According to SevenNet-0 (machine-learned potential), HfSiC2 in #8 has a ΔE_f of -0.28 eV/atom.
At the PBE+U level, TiMnMoO7 in P-1 shows a ΔE_f of -2.34 eV/atom.